| compound | space group | case | functional | remark | formation energy [eV/atom] |
|---|---|---|---|---|---|
| In4ScY3 | Im-3m | - | PET-OMAD-S (machine-learned potential) | - | -0.53 |
| Mn2Ag5Sb | I4mm | - | r2SCAN+rVV10 | doubtful: it includes the strain energy of another functional's geometry | 0.05 |
| Sc3Y5Sb6As2 | R-3m | - | BEEF-vdW | doubtful: it includes the strain energy of another functional's geometry | -1.08 |
| PtNbHfS6 | P3m1 | - | r2SCAN+D3(BJ) | - | -1.19 |
| Cd3AuSr2 | Imm2 | - | MACE-MPA-0 (machine-learned potential) | - | -0.44 |
| CoNbTaTi | F-43m | - | rSCAN | - | -0.01 |
| AlIn2N2P | P3m1 | - | PET-OMAD-S (machine-learned potential) | - | -0.24 |
| SnY3N | Pm-3m | - | SCAN | doubtful: it includes the strain energy of another functional's geometry | -1.23 |
| CdCu2SiS2Se2 | C2 | - | PET-OMat-S (machine-learned potential) | - | -0.45 |
| MnSmGe | P4/nmm | - | PBEsol | - | -0.42 |
| ordered In0.5Al0.5S | R-3m | - | HSE06 | doubtful: it includes the strain energy of another functional's geometry | -0.80 |
| LaBaN | P4/nmm | - | SCAN | doubtful: it includes the strain energy of another functional's geometry | -0.92 |
| Zn2Pb3S5 | R3m | - | r2SCAN+rVV10 | - | -0.75 |
| ScBiSeTe2 | R-3m | - | PET-OMat-S (machine-learned potential) | doubtful: it includes the strain energy of another functional's geometry | -0.79 |
| BiInCuNi3 | P3m1 | - | PBEsol | - | 0.05 |
| AuIn3Ag8 | R3m | - | LDA | doubtful: it includes the strain energy of another functional's geometry | 0.09 |
| Ta2AlYO8 | P2 | - | MACE-MPA-0 (machine-learned potential) | - | -3.20 |
| Cd3ZnS3Se | P4/mmm | - | HSE06 | doubtful: it includes the strain energy of another functional's geometry | -0.56 |
| Cr2WV2 | R-3m | - | HSE06 | - | 0.38 |
| Sc2Sr2O5 | C2/m | - | r2SCAN+rVV10 | doubtful: it includes the strain energy of another functional's geometry | -3.49 |
| SnSc2N | P63/mmc | - | PET-MAD-S 1.6 (machine-learned potential) | - | -1.42 |
| Sn2InPd3 | P6/mmm | 30% unlike-species pairs, P6/mmm ordering | PET-OMAD-S (machine-learned potential) | - | -0.50 |
| Al2CuPt | Cmme | - | HSE06 | - | -0.72 |
| ordered In4PbAs0.5P1.5 | Pm | - | LDA | - | -0.05 |